Computed values

MACE-MPA-0 (machine-learned potential) predicts that an antimony dopant on a tin site (site 1 of 2) in a sheet of Sn$_3$TaSe$_8$ (substitution level 1/6) has a substitution energy of 0.40 eV.

SevenNet-l3i5 (machine-learned potential) predicts that the (001) facet of rock-salt SnTe (Fm-3m) (16.0 Å thick film) has a surface energy of 0.17 J/m2.

GGA-PBEsol predicts that the (100) facet of monoclinic ReNbGe$_4$ (C2/m) (12.4 Å thick film) has a computed band gap of 0.00 eV.

r²SCAN predicts that the (11-20) facet of hexagonal CuCaP (P6$_3$/mmc) (6.0 Å thick film) has an electron affinity of 3.42 eV.

GGA-PBEsol gives Si2GeN4 (P21/m) a lattice constant a of 7.744 Å, a lattice constant b of 2.966 Å, a lattice constant c of 7.775 Å, a density of 3.954 g/cm³, a mean distance to the nearest neighbour of 1.749 Å and a β of the conventional cell of 119.6 °.

GGA-PBEsol gives the (100) facet of tetragonal SnMg$_2$SiN$_4$ (I-4) (7.1 Å thick film) (remark: doubtful: the cells may differ in a second way, such as a distortion that only some of them made, so their differences needn't come from the stated change) a work function of 5.42 eV.

LAK gives the (11-20) facet of trigonal Cd$_2$SeTe (P3m1) (11.3 Å thick film) (remark: doubtful: it includes the strain energy of another functional's geometry) a surface energy of 0.27 J/m2.

LDA gives a neutral Sn vacancy in half-Heusler HfPdSn (F-43m) (24-atom cell) a computed gap between filled and empty levels of 0.000 eV.